First-principles data

formula & space group & method & remark & E − E(P6222) [meV atom⁻¹] \\
\hline
Mg$_2$Ni & #225 & revTPSS & doubtful: it includes the strain energy of another functional's geometry & 280.2 \\